Computed values

crystal & symmetry & system & theory & remark & result \\
\hline
FeAsS4 & C2/m & - & r2SCAN+rVV10+SOC & not the ground state & net magnetic moment μ 0.17 μB per atom \\
intermetallic Nb$_2$Al & I4/mmm & with the lattice vectors of Nb$_2$In & r2SCAN & - & lowest zone-center optical phonon frequency (negative if imaginary) 165.4 1/cm \\
BaLaAgS3 & Cmcm & -3% uniaxial strain along [001] & r2SCAN & - & E(ε) − E(0) 5.818 meV/atom; uniaxial stress (+ tensile, − compressive) -2.386 GPa \\
RbKNaTiOF5 & Imm2 & - & r2SCAN+D3(BJ) & doubtful: the cell and its end members may not have kept one structure & alloy formation enthalpy from the I4mm parent compounds K$_2$NaTiOF$_5$ and Rb$_2$NaTiOF$_5$ 1.944 meV/atom \\
ZrHfCN & R3m & - & r2SCAN & - & phonon-limited in-plane resistivity ρ$_{ab}$ at room temperature 11.77 μΩ·cm; 300 K lattice-scattering resistivity along c 12.73 μΩ·cm; λ 0.475; electronic mean free path at room temperature 9.100 nm \\
intermetallic ZrPtRuZn & F$\bar{4}$3m & - & r2SCAN & - & calculated energy gap 0.00 eV \\
intermetallic TaAuPtPd & I$\bar{4}$m2 & - & PBEsol & - & lowest zone-center optical phonon frequency (negative if imaginary) 110.0 1/cm; phonon-limited in-plane resistivity ρ$_{ab}$ at room temperature 30.12 μΩ·cm; 300 K lattice-scattering resistivity along c 70.38 μΩ·cm; λ 0.417; electronic mean free path at room temperature 4.922 nm \\
intermetallic MgZrIrCo & F$\bar{4}$3m & (110) biaxial strain, ε = +3% & HSE12 & - & calculated energy gap 0.00 eV \\